With r2SCAN, we obtain for LaMn₂Ga₂ (I4/mmm) (remark: not the ground state) a formation energy from the elements of -0.44 eV/atom.
Calculations on Pb₅SSe₃Te (R3m) with TM (remark: doubtful: it includes the strain energy of another functional's geometry) yield a formation energy from the elements of -0.53 eV/atom.
With r²SCAN+rVV10+SOC, we obtain for Zr₂Ir₃In₂ (R-3m) (remark: doubtful: it includes the strain energy of another functional's geometry) a formation energy from the elements of -0.70 eV/atom.
Calculations on Sr2CdBiSb (Cmc21) with HSE06 yield a formation energy from the elements of -0.91 eV/atom.
With LDA, we obtain for LiNaMoS₄ (I-4) (remark: doubtful: it includes the strain energy of another functional's geometry) a formation energy from the elements of -0.78 eV/atom.
Calculations on PbHgSe₂ (P3m1) with PBEsol+D3(BJ) (remark: doubtful: it includes the strain energy of another functional's geometry) yield a formation energy from the elements of -0.13 eV/atom.
Calculations on SrPbC₄N₄S₄ (C2) with BEEF-vdW yield a formation energy from the elements of -0.32 eV/atom.
With PBEsol, we obtain for Cs₂RbK₃TeS₂Se₃ (P1) a formation energy from the elements of -0.91 eV/atom.
Calculations on LaYGa₂ (Amm2) with PBEsol yield a formation energy from the elements of -0.63 eV/atom.
With LDA, we obtain for Ag₂AlGaO₄ (P-3m1) ((1+1) SL) (remark: doubtful: it includes the strain energy of another functional's geometry) a formation energy from the elements of -1.86 eV/atom.
Calculations on RbLiHgTe₂ (Cmme) with r2SCAN yield a formation energy from the elements of -0.87 eV/atom.
Calculations on Ta₂W₃ (R-3m) with HSE06 yield a formation energy from the elements of -0.08 eV/atom.
Calculations on NaFeSe₂ (I-4m2) with RPA@PBEsol (remark: not the ground state; doubtful: it includes the strain energy of another functional's geometry) yield a formation energy from the elements of -0.44 eV/atom.
Calculations on Ta2MoB4 (Immm) with HSE06 yield a formation energy from the elements of -0.67 eV/atom.
With PBEsol, we obtain for Ca2AuO2I (R-3m) a formation energy from the elements of -2.00 eV/atom.
With LAK, we obtain for MgCdO2 (R-3m) a formation energy from the elements of -2.13 eV/atom.